With Boltzmann equation in PET-OMat, on a structure that the potential relaxed and DFT didn't, we obtain for Li2Cr2TiO6 (lithium chromium titanium oxide) (C2/m, No. 12) (temperature: 300) an off-diagonal fraction κ_OD/κ_L at 300 K (phonon Boltzmann transport, MLFF) of 13.62 %, a MLIP-BTE ratio of four-phonon to total scattering for heat-conducting modes at T = 300 K of 24.3 %, a phonon MFP at 50% of cumulative κ_L at 300 K from the Boltzmann transport equation with an MLIP of 16.6 nm, a 300 K lattice thermal conductivity (LTC) along a from the Peierls–Boltzmann equation using a machine-learned potential of 3.70 W/m·K, a lattice contribution to the thermal conductivity along b at 300 K (Boltzmann transport, ML interatomic potential) of 8.20 W/m·K and a lattice thermal conductivity κ_L in the c direction at 300 K from the phonon BTE with a machine learning interatomic potential of 3.31 W/m·K.
With r2SCAN, we obtain for PtSnS (platinum tin sulfide) (Pca2_1, No. 29) a mean atomic volume of 19.5 Å^3/atom.
Calculations on Cu(NH3)Cl (I2_13, No. 199) with r2SCAN yield a theoretical density of 2.64 g cm⁻³, an energy above the convex hull of competing phases of 36 meV/atom and an energy of cohesion of 3.33 eV per atom.
Calculations on intermetallic BaPdIn2 (Cmcm, No. 63) with r2SCAN+rVV10, for the best-conducting or the mean polarisation yield a lowest plasmon energy ħω_p (highest-conductivity or averaged polarization) of 10.61 eV.